{"formula": "interstitial H atom near the interface of SiO2 with GaN(1-100)", "case": "on the a-SiO2 side, 4.6 Å from interface 1, bonds: 1 O at charge +1, 1 Si at charge -1", "xc": "TASK", "remark": "one site in one model; its depth differs with its charge; the same calculation in HSE06 missed its lab check", "ε(+1/-1) − E_VBM, GaN [eV]": 2.99}
{"formula": "N-decorated V_O near the interface between Al2O3 and GaN(0001)", "case": "Ga-face (0001) GaN/a-Al2O3 interface 1, 0.8 Å into the Al2O3", "xc": "DFT (r2SCAN)", "remark": "one site in one model; the same calculation in HSE06 missed its lab check", "ε(+1/0) − E_VBM, GaN [eV]": 0.23, "ε(0/-1) − E_VBM, GaN [eV]": 0.78}
{"formula": "silicon dangling bond bonded to three N with Sb substituted for the silicon atom, near the interface of Si3N4 on the polar faces of GaN", "case": "N-face (000-1) GaN/a-Si3N4 interface 2, 5.1 Å into the Si3N4", "xc": "DFT (r2SCAN)", "remark": "one site in one model; one charge is only metastable; the same calculation in HSE06 missed its lab check", "ε(-1/-2) − E_VBM, GaN [eV]": 2.78}
{"formula": "V_O near the HfO2/GaN(0001) interface", "case": "Ga-face (0001) GaN/a-HfO2 interface 1, site 0.8 Å into the HfO2, bonded to 1 Ga + 2 Hf", "xc": "TASK", "remark": "one site in one model; one charge is only metastable; the glass itself may hold the carrier; includes a wider rearrangement of the stack; not converged with the cell's size; the same calculation in HSE06 missed its lab check", "ε(0/-1) − E_VBM, GaN [eV]": 3.90, "ε(0/-2) − E_VBM, GaN [eV]": 3.97}
{"formula": "O-decorated V_N near the interface between Al2SiO5 and GaN(0001)", "case": "1.5 Å from the Al2SiO5/Ga-face GaN(0001) interface (interface 1), on the GaN side", "xc": "HISS", "remark": "one site in one model; a metastable level in HSE06; the same calculation in HSE06 missed its lab check", "ε(0/-1) − E_VBM, GaN [eV]": 3.99}
{"formula": "V_Ga near the interface of pseudomorphic Al0.25Ga0.75N on GaN(0001)", "case": "3.6 Å inside GaN from its Ga-polar (0001) interface with Al0.25Ga0.75N (interface 1), bonded to 4 N", "xc": "HISS", "remark": "one site in one model; a metastable level in HSE06; a broken-symmetry spin state; the same calculation in HSE06 missed its lab check", "ε(+1/0) − E_VBM, GaN [eV]": 1.32}